Relaxed structures from a DFT study of a Ge vacancy near the interface of SiO2 on Ge(001)

They can include metastable forms and reference structures, such as a clean host or a free molecule. Learned potentials proposed many of the starting structures, and made any amorphous part.

A periodic cell (Ge95H4O71Si30, charge -2), relaxed in r2SCAN:
200
Lattice="11.3532 0 0 0 11.3532 0 -0.0758 -0.4005 28.642" pbc="T T T"
O 11.325 5.711 0.373
O 5.641 11.221 0.379
Ge 9.81 10.113 0.685
Ge 6.931 6.865 0.806
Ge 10.269 4.387 0.906
Ge 6.686 1.122 1.077
Ge 1.982 1.852 1.123
Ge 3.63 3.695 1.069
Ge 4.502 10.056 1.071
Ge 1.128 6.795 1.176
Ge 8.417 5.47 2.182
Ge 11.166 8.587 2.195
Ge 0.049 2.754 2.332
Ge 5.648 8.338 2.331
Ge 8.437 11.293 2.313
Ge 5.451 2.741 2.389
Ge 2.844 11.302 2.397
Ge 2.697 5.466 2.463
Ge 9.807 7.025 3.607
Ge 9.891 1.346 3.7
Ge 7.01 4.123 3.696
Ge 4.182 6.949 3.738
Ge 7.086 9.782 3.739
Ge 1.322 9.859 3.687
Ge 4.212 1.281 3.906
Ge 1.313 4.124 3.93
Ge 8.465 2.752 5.136
Ge 2.717 8.384 5.115
Ge 11.312 -0.061 5.159
Ge 5.594 5.528 5.164
Ge 11.201 5.635 5.166
Ge 8.469 8.368 5.164
Ge 5.659 11.188 5.21
Ge 2.771 2.694 5.3
Ge 9.887 9.825 6.546
Ge 7.074 1.298 6.572
Ge 9.9 4.119 6.601
Ge 1.387 6.929 6.601
Ge 7.012 6.968 6.556
Ge 4.16 9.783 6.552
Ge 1.272 1.368 6.687
Ge 4.137 4.199 6.664
Ge 8.506 -0.094 8.001
Ge 5.608 2.722 7.98
Ge 8.443 5.544 7.966
Ge 5.555 8.34 7.979
Ge 11.309 8.395 7.97
Ge 2.748 11.236 7.975
Ge 0.215 3.088 8.218
Ge 2.436 5.267 8.215
Ge 9.987 1.421 9.255
Ge 4.089 6.862 9.283
Ge 7.013 9.797 9.313
Ge 4.123 1.348 9.393
Ge 7.041 4.132 9.407
Ge 9.929 6.906 9.376
Ge 1.351 9.82 9.416
Ge 2.585 2.878 10.693
Ge 0.132 5.354 10.652
Ge 5.595 -0.142 10.798
Ge 11.28 -0.031 10.763
Ge 8.505 2.682 10.755
Ge 5.563 5.545 10.772
Ge 2.804 8.358 10.755
Ge 8.441 8.382 10.786
Ge 1.369 6.932 12.119
Ge 9.836 9.891 12.133
Ge 1.394 1.323 12.214
Ge 7.063 1.266 12.154
Ge 4.18 4.056 12.159
Ge 9.948 4.095 12.151
Ge 6.995 6.962 12.189
Ge 4.177 9.783 12.213
Ge 8.466 5.511 13.518
Ge 11.296 8.48 13.452
Ge 5.661 2.645 13.58
Ge 2.819 5.534 13.558
Ge 2.751 -0.167 13.652
Ge 8.416 -0.12 13.681
Ge 11.291 2.671 13.683
Ge 5.576 8.372 13.676
Ge 9.93 6.988 14.778
Ge 4.193 1.269 15.011
Ge 7.099 4.067 14.97
Ge 1.343 4.212 15.026
Ge 9.856 1.265 15.148
Ge 4.141 6.946 15.089
Ge 1.341 9.742 15.073
Ge 6.979 9.786 15.114
Ge 0.383 6.172 16.179
Ge 8.705 8.459 16.248
Ge 3.055 3.014 16.272
Ge 5.499 5.3 16.315
Ge 2.236 7.849 16.334
Ge 8.803 3.057 16.416
Ge 5.538 -0.113 16.513
Ge 11.018 10.897 16.489
H 9.892 4.117 16.596
O 4.247 4.181 16.898
O 9.933 9.554 16.865
O 6.635 0.977 17.388
O 2.455 2.341 17.825
O 6.458 5.678 17.79
O 10.865 6.068 17.754
O 8.266 7.654 17.76
H 2.505 8.185 17.801
O 4.596 10.443 17.83
O 8.378 2.72 18.127
O 5.697 8.091 18.137
O 11.303 -0.025 18.212
Si 6.936 7.079 18.444
Si 7.051 1.942 18.612
O 1.276 4.521 18.737
Si 5.168 9.393 18.924
O 5.883 2.981 18.991
Si 2.225 3.278 19.109
Si 0.15 5.595 19.151
O 8.947 10.591 19.338
Si 10.553 10.734 19.517
O 3.567 3.931 19.701
O 6.403 10.007 19.745
O 0.823 6.87 19.898
O 11.054 9.247 19.91
O 7.287 1.115 19.98
O 4.055 8.904 19.978
Si 5.086 3.74 20.143
O 10.4 4.909 20.103
O 7.267 7.021 20.056
Si 7.633 10.913 20.208
O 1.591 2.417 20.329
O 5.607 5.213 20.477
O 10.848 0.37 20.769
Si 0.501 8.184 20.782
O 9.556 2.633 21.207
Si 6.889 5.886 21.155
Si 9.583 4.248 21.317
O 8.077 4.803 21.283
O 1.862 8.883 21.321
Si 3.404 8.404 21.357
O 3.379 6.777 21.474
O 5.149 2.968 21.572
O 1.675 4.553 21.839
O 7.871 10.644 21.779
Si 10.445 1.453 21.886
Si 1.619 2.906 21.874
O 11.07 7.673 22.115
Si 2.678 5.692 22.464
O 0.37 2.171 22.566
O 4.191 9.076 22.604
O 2.895 2.427 22.727
O 10.315 4.609 22.722
O 6.491 6.396 22.654
Si 4.265 3.266 22.896
O 9.668 0.688 23.085
O 3.881 4.829 23.139
Si 8.183 0.069 23.16
O 7.17 1.307 23.386
O 1.785 6.577 23.487
O 4.861 0.139 23.565
Si 0.378 7.399 23.576
Si 4.353 10.002 23.924
O 8.336 5.359 24.135
Si 5.799 1.272 24.235
O 5.088 2.716 24.151
Si 9.919 5.144 24.191
Si 7.064 6.325 24.182
O 0.633 8.836 24.253
O 7.969 10.371 24.364
O 10.702 6.531 24.46
O 7.543 7.81 24.568
O 2.91 10.174 24.611
O 5.496 9.384 24.902
Si 7.098 9.25 25.139
Si 1.634 9.497 25.325
O 10.222 4.118 25.404
O 6.129 5.724 25.382
O 6.101 0.999 25.805
O 8.306 2.426 26.07
O 0.805 10.583 26.199
O 2.207 8.316 26.268
Si 9.207 3.675 26.598
H 9.665 8.001 26.644
O 7.503 9.315 26.708
Si 6.883 2.048 26.771
O 6.014 3.434 26.826
Si 6.534 4.976 26.793
O 8.166 4.904 26.916
Si 8.647 8.532 27.582
Si 0.79 10.861 27.808
O 9.955 3.242 27.947
Si 2.436 8.358 27.867
O 1.647 0.847 28.083
O 5.927 5.737 28.089
O 7.204 1.465 28.221
O 3.937 8.828 28.209
H 3.899 3.642 28.27
O 10.705 -0.338 28.519
O 2.069 6.917 28.452
O 8.035 7.366 28.489
O 1.441 9.51 28.477

A periodic cell (Ge95H4O71Si30, charge -1, net moment 1 μB), relaxed in r2SCAN:
200
Lattice="11.3532 0 0 0 11.3532 0 -0.0758 -0.4005 28.642" pbc="T T T"
O 11.328 5.708 0.383
O 5.638 11.219 0.375
Ge 9.821 10.116 0.662
Ge 6.926 6.863 0.805
Ge 10.267 4.383 0.902
Ge 6.695 1.116 1.06
Ge 1.995 1.845 1.116
Ge 3.645 3.689 1.065
Ge 4.505 10.046 1.057
Ge 1.133 6.795 1.172
Ge 8.414 5.469 2.176
Ge 11.166 8.592 2.181
Ge 0.051 2.746 2.316
Ge 5.647 8.334 2.327
Ge 8.438 11.281 2.296
Ge 5.468 2.731 2.379
Ge 2.852 11.289 2.384
Ge 2.705 5.464 2.451
Ge 9.799 7.036 3.587
Ge 9.894 1.339 3.682
Ge 7.016 4.119 3.692
Ge 4.183 6.944 3.73
Ge 7.089 9.777 3.731
Ge 1.326 9.853 3.679
Ge 4.231 1.262 3.883
Ge 1.313 4.12 3.907
Ge 11.303 -0.071 5.145
Ge 8.467 2.735 5.126
Ge 11.198 5.645 5.118
Ge 2.729 8.383 5.107
Ge 2.787 2.683 5.249
Ge 5.603 5.533 5.154
Ge 8.467 8.372 5.161
Ge 5.669 11.178 5.205
Ge 9.89 9.823 6.548
Ge 1.32 1.341 6.637
Ge 7.076 1.295 6.572
Ge 4.157 4.16 6.622
Ge 9.88 4.165 6.559
Ge 1.347 6.947 6.567
Ge 7.015 6.966 6.556
Ge 4.165 9.777 6.551
Ge 8.524 -0.079 7.996
Ge 5.611 2.713 7.982
Ge 8.441 5.553 7.976
Ge 5.54 8.319 7.976
Ge 11.302 8.396 7.979
Ge 2.761 11.23 7.979
Ge 0.203 3.061 8.068
Ge 2.443 5.266 8.084
Ge 10.009 1.447 9.293
Ge 4.06 6.834 9.314
Ge 7.012 9.797 9.317
Ge 4.122 1.349 9.401
Ge 7.038 4.131 9.404
Ge 9.929 6.907 9.392
Ge 1.352 9.82 9.413
Ge 2.596 2.864 10.724
Ge 0.11 5.376 10.708
Ge 5.595 -0.142 10.802
Ge 11.296 -0.03 10.776
Ge 8.505 2.702 10.769
Ge 5.561 5.529 10.782
Ge 2.788 8.357 10.766
Ge 8.437 8.387 10.794
Ge 1.367 6.941 12.149
Ge 9.832 9.898 12.138
Ge 1.394 1.323 12.237
Ge 7.067 1.265 12.156
Ge 4.18 4.055 12.179
Ge 9.939 4.1 12.181
Ge 6.988 6.967 12.194
Ge 4.18 9.78 12.216
Ge 8.454 5.519 13.534
Ge 11.287 8.49 13.469
Ge 5.663 2.637 13.591
Ge 2.821 5.536 13.577
Ge 2.756 -0.171 13.662
Ge 8.417 -0.113 13.69
Ge 11.29 2.675 13.702
Ge 5.574 8.374 13.686
Ge 9.923 6.993 14.789
Ge 4.195 1.264 15.021
Ge 7.094 4.065 14.976
Ge 1.342 4.214 15.039
Ge 4.141 6.952 15.104
Ge 1.339 9.748 15.084
Ge 6.98 9.79 15.117
Ge 9.852 1.271 15.162
Ge 0.378 6.176 16.19
Ge 3.053 3.011 16.284
Ge 5.501 5.302 16.322
Ge 2.233 7.853 16.345
Ge 8.701 8.465 16.259
Ge 8.798 3.063 16.43
Ge 5.541 -0.115 16.523
Ge 11.019 10.905 16.499
H 9.883 4.126 16.604
O 4.245 4.184 16.892
O 9.938 9.557 16.859
O 6.638 0.983 17.379
O 2.453 2.337 17.828
O 6.478 5.672 17.78
O 10.858 6.067 17.756
O 8.264 7.666 17.767
H 2.505 8.192 17.81
O 4.604 10.431 17.828
O 8.371 2.722 18.133
O 5.689 8.072 18.141
O -0.041 -0.019 18.213
Si 6.938 7.074 18.451
Si 7.042 1.942 18.617
O 1.251 4.501 18.734
Si 5.174 9.382 18.927
O 5.87 2.978 18.987
Si 2.218 3.274 19.116
Si 0.14 5.589 19.157
O 8.959 10.609 19.336
Si 10.564 10.737 19.522
O 3.561 3.949 19.681
O 6.425 9.99 19.726
O 0.823 6.863 19.894
O 11.061 9.244 19.894
O 7.273 1.107 19.979
O 4.061 8.91 19.985
Si 5.074 3.745 20.137
O 10.381 4.913 20.102
O 7.277 7.01 20.057
Si 7.64 10.909 20.207
O 1.607 2.41 20.341
O 5.604 5.215 20.464
O 10.867 0.366 20.774
Si 0.501 8.182 20.775
O 9.561 2.624 21.204
Si 6.887 5.874 21.154
Si 9.575 4.239 21.319
O 8.065 4.782 21.287
O 1.862 8.883 21.314
Si 3.404 8.405 21.361
O 3.38 6.779 21.474
O 5.128 2.973 21.564
O 1.678 4.553 21.837
O 7.873 10.637 21.777
Si 10.452 1.448 21.89
Si 1.622 2.906 21.887
O 11.066 7.677 22.106
Si 2.677 5.695 22.465
O 0.37 2.173 22.573
O 4.186 9.079 22.609
O 10.31 4.607 22.721
O 6.485 6.386 22.65
O 2.892 2.432 22.75
Si 4.264 3.273 22.901
O 9.672 0.678 23.084
O 3.88 4.837 23.145
Si 8.186 0.063 23.159
O 7.175 1.304 23.381
O 1.779 6.582 23.482
O 4.86 0.145 23.563
Si 0.373 7.404 23.568
Si 4.35 10.009 23.925
O 5.103 2.726 24.147
O 8.332 5.358 24.14
Si 5.803 1.276 24.228
Si 9.917 5.15 24.187
Si 7.057 6.321 24.177
O 0.629 8.843 24.245
O 7.969 10.37 24.367
O 10.695 6.54 24.453
O 7.531 7.809 24.56
O 2.907 10.185 24.614
O 5.491 9.393 24.907
Si 7.092 9.248 25.134
Si 1.63 9.501 25.316
O 10.224 4.133 25.409
O 6.124 5.721 25.381
O 6.103 1.006 25.8
O 8.305 2.441 26.066
O 0.799 10.582 26.198
O 2.2 8.318 26.261
Si 9.205 3.689 26.593
H 9.65 7.955 26.642
O 7.501 9.299 26.706
Si 6.885 2.052 26.765
O 6.015 3.437 26.843
Si 6.532 4.979 26.79
O 8.164 4.916 26.925
Si 8.646 8.519 27.572
Si 0.798 10.864 27.803
O 9.948 3.248 27.948
Si 2.435 8.357 27.856
O 1.662 0.847 28.079
O 5.927 5.754 28.083
O 7.216 1.457 28.21
O 3.94 8.815 28.202
H 3.916 3.639 28.269
O 2.064 6.918 28.447
O 10.723 -0.323 28.534
O 8.043 7.397 28.542
O 1.448 9.513 28.476

A periodic cell (Ge95H4O71Si30, charge -1, net moment 1 μB), relaxed in r2SCAN:
200
Lattice="11.3532 0 0 0 11.3532 0 -0.0758 -0.4005 28.642" pbc="T T T"
O 11.307 5.737 0.399
O 5.637 11.225 0.398
Ge 9.821 10.121 0.672
Ge 6.921 6.869 0.817
Ge 10.262 4.397 0.913
Ge 6.684 1.129 1.082
Ge 1.987 1.857 1.125
Ge 3.636 3.699 1.077
Ge 4.497 10.059 1.081
Ge 1.129 6.807 1.189
Ge 8.411 5.473 2.195
Ge 11.166 8.599 2.207
Ge 0.049 2.761 2.331
Ge 5.637 8.337 2.341
Ge 8.439 11.292 2.305
Ge 5.451 2.742 2.408
Ge 2.839 11.308 2.41
Ge 2.694 5.466 2.467
Ge 9.81 7.027 3.615
Ge 9.892 1.351 3.694
Ge 7.008 4.127 3.716
Ge 4.172 6.948 3.743
Ge 7.084 9.785 3.732
Ge 1.319 9.868 3.707
Ge 4.203 1.289 3.92
Ge 1.309 4.127 3.933
Ge 8.475 2.748 5.146
Ge 2.716 8.378 5.127
Ge 11.303 -0.041 5.174
Ge 5.58 5.534 5.177
Ge 11.207 5.633 5.182
Ge 8.466 8.372 5.159
Ge 5.656 11.189 5.205
Ge 2.76 2.709 5.317
Ge 7.008 6.973 6.547
Ge 4.159 9.783 6.544
Ge 9.884 9.829 6.538
Ge 7.072 1.299 6.564
Ge 9.896 4.135 6.625
Ge 1.376 6.932 6.626
Ge 1.283 1.381 6.716
Ge 4.13 4.195 6.691
Ge 5.62 2.717 7.98
Ge 8.421 5.554 7.967
Ge 5.57 8.36 7.965
Ge 11.296 8.409 7.972
Ge 2.75 11.219 7.977
Ge 8.482 11.24 7.986
Ge 0.13 3.023 8.283
Ge 2.502 5.345 8.271
Ge 9.931 1.369 9.284
Ge 4.135 6.91 9.305
Ge 7.012 9.795 9.317
Ge 4.171 1.295 9.366
Ge 7.037 4.13 9.41
Ge 9.88 6.948 9.357
Ge 1.346 9.817 9.419
Ge 0.072 5.388 10.572
Ge 2.667 2.78 10.675
Ge 11.265 -0.053 10.771
Ge 8.481 2.672 10.767
Ge 5.576 5.55 10.776
Ge 2.805 8.368 10.759
Ge 8.424 8.389 10.793
Ge 5.602 11.193 10.805
Ge 4.176 4.066 12.143
Ge 9.953 4.085 12.121
Ge 1.369 6.909 12.079
Ge 9.824 9.879 12.144
Ge 1.375 1.314 12.202
Ge 7.053 1.254 12.165
Ge 6.997 6.963 12.198
Ge 4.175 9.78 12.219
Ge 11.289 8.447 13.432
Ge 2.801 5.523 13.545
Ge 8.476 5.504 13.504
Ge 2.745 -0.169 13.646
Ge 5.641 2.634 13.577
Ge 8.412 -0.126 13.688
Ge 11.294 2.68 13.672
Ge 5.572 8.368 13.679
Ge 9.93 6.973 14.777
Ge 7.096 4.06 14.948
Ge 4.179 1.259 15.013
Ge 1.34 4.21 15.028
Ge 9.859 1.267 15.136
Ge 4.133 6.936 15.074
Ge 1.331 9.725 15.051
Ge 6.971 9.782 15.115
Ge 0.382 6.17 16.186
Ge 8.696 8.449 16.238
Ge 3.05 3.006 16.274
Ge 5.502 5.297 16.301
Ge 2.237 7.845 16.326
Ge 8.797 3.055 16.404
Ge 5.532 -0.118 16.515
Ge 11.014 10.889 16.476
H 9.874 4.127 16.576
O 9.92 9.553 16.839
O 4.259 4.166 16.871
O 6.622 0.989 17.368
O 8.267 7.641 17.745
O 2.452 2.34 17.821
O 6.461 5.671 17.77
O 10.866 6.064 17.753
H 2.519 8.195 17.786
O 4.596 10.431 17.823
O 8.376 2.713 18.108
O 5.699 8.082 18.124
O -0.046 -0.035 18.191
Si 6.936 7.07 18.437
Si 7.047 1.942 18.604
O 1.264 4.508 18.733
Si 5.174 9.383 18.92
O 5.888 2.987 18.987
Si 2.227 3.277 19.11
Si 0.15 5.592 19.157
O 8.958 10.59 19.33
Si 10.563 10.732 19.508
O 3.574 3.949 19.669
O 6.418 9.998 19.723
O 0.83 6.869 19.892
O 11.07 9.246 19.894
O 7.288 1.106 19.963
O 7.275 7.012 20.044
O 4.065 8.897 19.976
Si 5.083 3.746 20.136
O 10.394 4.915 20.104
Si 7.641 10.907 20.2
O 1.619 2.411 20.335
O 5.608 5.217 20.47
O 10.863 0.376 20.75
Si 0.51 8.185 20.777
O 9.559 2.63 21.198
Si 6.892 5.882 21.151
Si 9.582 4.244 21.318
O 8.075 4.795 21.282
O 1.871 8.886 21.314
Si 3.411 8.405 21.359
O 3.384 6.779 21.478
O 5.13 2.97 21.561
O 1.685 4.552 21.833
O 7.868 10.64 21.772
Si 10.452 1.45 21.875
Si 1.628 2.905 21.881
O 11.076 7.68 22.109
Si 2.682 5.694 22.466
O 0.373 2.171 22.559
O 6.494 6.397 22.647
O 4.197 9.083 22.603
O 2.895 2.43 22.749
O 10.315 4.604 22.723
Si 4.268 3.27 22.9
O 9.676 0.677 23.068
O 3.885 4.834 23.143
Si 8.189 0.064 23.153
O 7.18 1.304 23.387
O 1.782 6.577 23.485
O 4.866 0.144 23.573
Si 0.379 7.402 23.572
Si 4.36 10.005 23.927
O 5.107 2.725 24.145
O 8.333 5.352 24.137
Si 5.809 1.277 24.235
Si 9.918 5.146 24.189
Si 7.066 6.326 24.176
O 0.637 8.837 24.257
O 7.98 10.371 24.363
O 10.696 6.538 24.452
O 7.553 7.809 24.557
O 2.919 10.17 24.62
O 5.506 9.385 24.902
Si 7.108 9.247 25.131
Si 1.639 9.496 25.328
O 10.223 4.131 25.413
O 6.131 5.736 25.382
O 6.106 1.011 25.809
O 8.306 2.442 26.086
O 0.811 10.582 26.207
O 2.205 8.316 26.278
Si 9.207 3.694 26.603
H 9.655 7.944 26.662
O 7.514 9.3 26.704
Si 6.879 2.063 26.776
O 6.012 3.45 26.837
Si 6.535 4.99 26.792
O 8.167 4.923 26.928
Si 8.65 8.52 27.583
Si 0.8 10.865 27.812
Si 2.436 8.361 27.875
O 9.955 3.26 27.957
O 1.662 0.85 28.091
O 5.93 5.761 28.088
O 7.191 1.481 28.232
O 3.936 8.832 28.222
H 3.919 3.65 28.284
O 10.721 -0.321 28.537
O 2.072 6.922 28.469
O 1.443 9.514 28.49
O 8.035 7.409 28.558

A periodic cell (Ge95H4O71Si30), relaxed in r2SCAN:
200
Lattice="11.3532 0 0 0 11.3532 0 -0.0758 -0.4005 28.642" pbc="T T T"
O 11.324 5.708 0.4
O 5.632 11.217 0.374
Ge 9.834 10.118 0.637
Ge 6.913 6.856 0.808
Ge 10.264 4.379 0.902
Ge 6.703 1.109 1.044
Ge 4.506 10.033 1.047
Ge 2.006 1.838 1.113
Ge 3.658 3.684 1.063
Ge 1.136 6.797 1.172
Ge 8.406 5.467 2.176
Ge 11.164 8.601 2.174
Ge 0.053 2.738 2.305
Ge 5.643 8.327 2.329
Ge 8.441 11.268 2.28
Ge 5.481 2.721 2.37
Ge 2.71 5.46 2.442
Ge 2.858 11.274 2.375
Ge 9.788 7.047 3.567
Ge 9.894 1.331 3.667
Ge 7.017 4.112 3.696
Ge 4.179 6.939 3.729
Ge 1.328 9.848 3.68
Ge 7.093 9.77 3.722
Ge 4.248 1.242 3.863
Ge 1.311 4.119 3.888
Ge 8.47 2.719 5.12
Ge 11.187 5.652 5.076
Ge 2.736 8.379 5.109
Ge 11.293 11.28 5.14
Ge 2.798 2.666 5.202
Ge 5.603 5.539 5.154
Ge 8.464 8.375 5.161
Ge 5.678 11.166 5.201
Ge 9.867 4.201 6.53
Ge 1.302 6.957 6.542
Ge 1.361 1.324 6.605
Ge 7.08 1.29 6.572
Ge 4.172 4.111 6.59
Ge 7.016 6.963 6.56
Ge 4.169 9.771 6.553
Ge 9.892 9.822 6.551
Ge 8.543 -0.064 7.994
Ge 5.617 2.698 7.989
Ge 0.225 3.072 7.957
Ge 2.437 5.249 7.973
Ge 8.442 5.56 7.985
Ge 5.526 8.299 7.974
Ge 11.291 8.397 7.993
Ge 2.773 11.224 7.985
Ge 10.043 1.481 9.322
Ge 4.029 6.802 9.344
Ge 7.011 9.799 9.327
Ge 4.125 1.347 9.412
Ge 7.038 4.13 9.402
Ge 9.925 6.909 9.41
Ge 1.354 9.821 9.413
Ge 2.61 2.859 10.741
Ge 0.096 5.392 10.741
Ge 5.597 -0.142 10.812
Ge 11.313 -0.025 10.787
Ge 8.509 2.72 10.779
Ge 5.559 5.513 10.793
Ge 2.773 8.353 10.779
Ge 8.432 8.392 10.806
Ge 9.828 9.908 12.143
Ge 7.074 1.265 12.157
Ge 4.182 4.052 12.199
Ge 9.936 4.108 12.203
Ge 1.361 6.947 12.174
Ge 6.979 6.973 12.199
Ge 4.182 9.777 12.22
Ge 1.397 1.328 12.254
Ge 8.446 5.528 13.546
Ge 11.28 8.501 13.483
Ge 5.667 2.632 13.601
Ge 2.822 5.538 13.593
Ge 2.761 -0.171 13.671
Ge 8.419 -0.106 13.7
Ge 11.289 2.68 13.716
Ge 5.571 8.376 13.697
Ge 9.916 7.001 14.797
Ge 4.198 1.263 15.029
Ge 7.091 4.066 14.981
Ge 1.341 4.219 15.05
Ge 4.139 6.958 15.117
Ge 1.337 9.757 15.094
Ge 6.979 9.796 15.121
Ge 9.848 1.28 15.172
Ge 0.373 6.182 16.2
Ge 3.051 3.012 16.294
Ge 5.501 5.306 16.329
Ge 8.698 8.472 16.269
Ge 8.795 3.074 16.443
Ge 2.228 7.861 16.355
Ge 5.543 -0.113 16.534
Ge 11.018 10.917 16.509
H 9.877 4.14 16.608
O 4.242 4.189 16.887
O 9.942 9.562 16.852
O 6.645 0.987 17.374
O 2.451 2.334 17.831
O 6.493 5.672 17.772
O 10.852 6.065 17.757
O 8.267 7.674 17.774
H 2.505 8.2 17.819
O 4.607 10.424 17.826
O 8.364 2.729 18.138
O 5.689 8.065 18.14
O -0.04 -0.008 18.216
Si 6.943 7.074 18.457
Si 7.037 1.942 18.623
O 1.241 4.495 18.727
Si 5.178 9.376 18.931
O 5.859 2.973 18.982
Si 2.213 3.274 19.121
Si 0.136 5.585 19.162
O 8.964 10.613 19.337
Si 10.569 10.739 19.528
O 3.557 3.956 19.671
O 6.434 9.986 19.718
O 0.823 6.862 19.888
O 11.07 9.244 19.879
O 7.27 1.104 19.979
O 4.063 8.907 19.984
Si 5.067 3.746 20.135
O 10.377 4.911 20.105
O 7.285 7.005 20.059
Si 7.644 10.907 20.209
O 1.609 2.408 20.347
O 5.606 5.216 20.449
O 10.876 0.361 20.782
Si 0.503 8.182 20.769
O 9.564 2.618 21.204
Si 6.886 5.867 21.152
Si 9.573 4.232 21.322
O 8.061 4.771 21.286
O 1.863 8.882 21.309
Si 3.404 8.404 21.361
O 3.38 6.778 21.475
O 5.121 2.98 21.562
O 1.679 4.553 21.837
O 7.875 10.634 21.778
Si 10.456 1.445 21.896
Si 1.624 2.906 21.893
O 11.063 7.681 22.098
Si 2.675 5.697 22.467
O 0.371 2.174 22.579
O 6.479 6.375 22.647
O 4.187 9.081 22.608
O 10.306 4.604 22.724
O 2.893 2.434 22.759
Si 4.263 3.279 22.905
O 9.676 0.674 23.087
Si 8.189 0.06 23.16
O 3.878 4.841 23.15
O 7.179 1.302 23.381
O 1.773 6.586 23.48
O 4.86 0.149 23.561
Si 0.368 7.409 23.561
Si 4.35 10.013 23.922
O 5.111 2.732 24.145
O 8.327 5.353 24.145
Si 5.805 1.279 24.223
Si 9.914 5.155 24.186
Si 7.052 6.316 24.172
O 0.623 8.848 24.24
O 10.686 6.549 24.446
O 7.971 10.368 24.371
O 7.524 7.805 24.55
O 2.907 10.188 24.613
O 5.489 9.397 24.908
Si 7.089 9.244 25.126
Si 1.628 9.504 25.307
O 10.226 4.149 25.418
O 6.12 5.72 25.38
O 6.104 1.01 25.798
O 8.303 2.456 26.065
O 0.8 10.585 26.197
O 2.196 8.32 26.256
Si 9.201 3.703 26.593
H 9.625 7.89 26.653
O 7.499 9.283 26.702
Si 6.885 2.056 26.759
Si 6.528 4.983 26.788
O 6.014 3.44 26.858
O 8.16 4.929 26.938
Si 8.637 8.502 27.568
Si 2.433 8.356 27.848
Si 0.809 10.868 27.797
O 9.939 3.255 27.952
O 1.678 0.849 28.079
O 5.922 5.767 28.079
O 7.224 1.45 28.203
O 3.942 8.798 28.2
H 3.925 3.637 28.266
O 2.051 6.92 28.444
O 10.739 -0.311 28.542
O 1.457 9.518 28.477
O 8.03 7.443 28.607
